Simulation summary

amorphous SiO2 with 4.1 × 10¹⁴ F atoms/cm², etch step (*O)SiF3 + ClF3(g) → *OClF2 + SiF4(g) (ClF3 breaking the last Si-O back bond; once the site has reacted with 1 HF), at the Si that starts bonded to F at 1.56, F at 1.57, F at 1.57 and O at 1.61 Å, whose 1.61 Å bond breaks, 1.45 nm² cell
functional: r2SCAN+rVV10
remark: one patch of a glass that a learned potential made; one site of one small amorphous model; the surface is metastable, as it has a lower form
Δμz per cell (TS − initial surface, z pointing out of the surface): 0.33 e Å

(2×1)-reconstructed Si(001) slab with the remaining surface sites capped by Cl atoms, reaction CH3* + H* → CH4(g) (recombinative desorption) at the two atoms of one dimer (Si-CH3 and Ge-H), 2.36 nm² cell
functional: r2SCAN+rVV10
remark: other bonds change too; the surface rearranged as it relaxed
change in the supercell dipole moment along the outward surface normal from the pre-reaction surface to the TS: 0.09 e Å
Hirshfeld atomic charge q of the Si reaction center at the transition state: 0.12 e
Hirshfeld atomic charge q of the Ge reaction center at the transition state: -0.05 e
Hirshfeld atomic charge q of the H reaction center at the transition state: 0.04 e
Hirshfeld atomic charge q of the C reaction center at the transition state: -0.14 e
shift in the cell's dipole toward the vacuum after the step and purge of any gaseous product, referenced to the pre-step surface: -0.14 e Å

silicon (100) surface in the 2×1 reconstruction with one fluorine atom at each end of every dimer, etch step (*Si)2CF2 + F2(g) → (*Si)CF3 + *SiF (F2 breaking the C-Si back bond; once the site has reacted with 1 F2; C in place of the reacting Si atom), 1.18 nm² cell
functional: r2SCAN+rVV10
shift in the out-of-plane dipole per cell relative to the pre-step surface (positive toward vacuum, after reaction and loss of any volatile product): -0.03 e Å

F/NH-terminated a-Si3N4 (4.3 F/nm², 4.3 NH/nm²), etch step (*N)3SiF + H2O(g) → (*N)2SiF(OH) + *NH (H2O breaking the Si-N back bond), at the Si that starts bonded to F at 1.58, N at 1.73, N at 1.77 and N at 1.80 Å, whose 1.80 Å bond breaks, 1.16 nm² cell
functional: r2SCAN+rVV10
remark: its edge-sharing tetrahedra may be unusually reactive; one patch of a glass that a learned potential made; one site of one small amorphous model; the surface is metastable, as it has a lower form
outward dipole moment of the cell with the products adsorbed, relative to the unreacted surface: 0.26 e Å

Ge(100)-(2×1), with one H on each dimer atom, etch step (*Ge)2(*GeH)GeH + HF(g) + NH3(g) → (*Ge)2(*GeH)GeF + H2(g) + NH3(g) (HF replacing H, with NH3 as the proton's relay), 1.28 nm² cell
functional: r2SCAN+rVV10
Δμz per cell (TS − initial surface, z pointing out of the surface): 0.28 e Å
Hirshfeld atomic charge q(Ge) of the reacting atom at the TS: 0.18 e
Hirshfeld atomic charge q(F) of the reacting atom at the TS: -0.27 e
Hirshfeld atomic charge q(N) of the reacting atom at the TS: -0.10 e
shift in the out-of-plane dipole per cell relative to the pre-step surface (positive toward vacuum, after reaction and loss of any volatile product): -0.22 e Å

clean (110)-oriented InP surface, reaction AsH3(g) → AsH2* + H* (dissociative adsorption; AsH2 goes to the In atom and H to the P atom) at two top atoms that surface each other across a trough (bare In and bare P), 1.47 nm² cell
functional: r2SCAN+rVV10
change in the supercell dipole moment along the outward surface normal from the pre-reaction surface to the TS: 0.16 e Å
change in the cell's outward dipole (with the products adsorbed, from the surface before the step): -0.08 e Å